Task: estimate the r²SCAN result for Pt₃Sc₄Ge (space group #166).
Answer: germanium electric field gradient (Vzz) -2.10 ×10²¹ V/m², η of the EFG at Ge 0.00, unsigned quadrupole coupling constant (QCC) of Ge 9.94 MHz and Ge NQR frequency ν_NQR (highest line) 1.66 MHz

Q: What does r2SCAN+U give for V₃O₇ (space group #139)?
A: The μ_0M_s is 0.10 T and the DOS spin polarization at EF is 100 %.

Q: What does r2SCAN shifted to the HSE06 gap give for PtNi₃Tl₂S₆ (space group #164)?
A: The calculated onset–gap separation (E_onset − E_gap) is 0.41 eV, the direct absorption onset at α = 10 μm⁻¹ is 2.18 eV, the α_direct at λ = 589 nm is 4.4 per μm and the photovoltaic efficiency limit of a 0.5 μm film from direct optical transitions is 17.9 %.

Task: estimate the r2SCAN+U result for PuYPbO₆ (space group #163).
Answer: energy above hull (E_hull) 199 meV per atom and ρ_calc 7.31 g cm⁻³

Q: What does r2SCAN+U give for TaCo₂LaBa₂O₈ (space group #10)?
A: The Bader partial charge averaged over Ba sites is 1.58 e, the Bader partial charge averaged over La sites is 2.12 e, the Bader partial charge averaged over Co sites is 1.28 e, the Bader partial charge averaged over Ta sites is 2.99 e and the Bader partial charge averaged over O sites is -1.35 e.

Task: estimate the r2SCAN+U result for MnTeO₄ (space group #13).
Answer: O 2p orbital occupancy per atom 5.0 and barycentre of the filled part of the O 2p band referenced to the valence band edge Ev -4.23 eV

Q: What does r2SCAN+rVV10 give for (NH₄)₂Zn₂P₆O₁₈·8H₂O (space group #2)?
A: The calculated minimum vertical gap between the valence and conduction bands is 5.59 eV.

Q: What does r²SCAN give for Sm5Rh4 (space group Pnma)?
A: The Bader partial charge averaged over Sm sites is 1.34 e and the Bader partial charge averaged over Rh sites is -1.67 e.